[RPBE on r2SCAN geometries] Sb2Te3, recoiling Sb atom, tetradymite structure, bonded to 6 Te, 140-atom cell at 0 K, at r2SCAN+rVV10's lattice, kicked about 3° off the line of one of its bonds, away from that neighbour, 3° from pointing at a bonded neighbour, 127° from the c axis, on a line that passes 0.2 Å from the Te atom 3.2 Å ahead, one trajectory after a recoil of 22.6 eV (remark: not checked against measurements): energy stored in the relaxed damage = 2.88 eV
[r2SCAN molecular dynamics] Si₃N₄ (trisilicon tetranitride), N PKA, β-Si₃N₄, site on a 3-fold axis, CN = 3 (Si), 182 atoms, T = 0 K, recoil along the Miller–Bravais direction [-0.96 1 -0.04 0.97], 15° from the closest bond vector, passing 0.5 Å from the Si atom 1.7 Å along the path (remark: not checked against measurements): energy stored in the relaxed damage (after a recoil of 42.8 eV) = 9.07 eV